According to rev-vdW-DF2, Zn(C$_2$H$_5$)$_2$ adsorbed on the (110) face of molybdenum already covered with 2.3 cyclopentadienyl ligands per square nanometer (1.75 nm² surface supercell) (remark: this method missed its lab check on clean surfaces; an adsorbed state may be short-lived; it may split as it lands; the clean surface's cell may differ in width) has a change in adsorption energy from the clean surface (positive if weaker) of 0.17 eV.

At the r2SCAN+rVV10//rev-vdW-DF2 level, CH$_2$CHCH$_2$-precovered Ru(0001) (2.9 CH$_2$CHCH$_2$ per nm²) with adsorbed CH$_3$OH (1.02 nm² surface supercell) (remark: the same calculation in rev-vdW-DF2 missed its lab check on clean surfaces; it binds differently on the clean surface) shows a change in adsorption energy from the clean surface (positive if weaker) of 0.28 eV.

At the RPBE//rev-vdW-DF2 level, Rh(EtCp)(cod) adsorbed on Rh(111) precovered with 5.7 NH per nm² (1.57 nm² cell, cod: 1,5-cyclooctadiene) (remark: the same calculation in rev-vdW-DF2 missed its lab check on clean surfaces; it binds differently on the clean surface) shows a change in adsorption energy from the clean surface (positive if weaker) of 0.09 eV.

At the RPBE//rev-vdW-DF2 level, Ir(C2H4)2Cp adsorbed on Ir(211) precovered with 7.7 CO per nm² (1.82 nm² surface supercell) (remark: the same calculation in rev-vdW-DF2 missed its lab check on clean surfaces; it binds differently on the clean surface) shows a change in adsorption energy from the clean surface (positive if weaker) of 4.30 eV.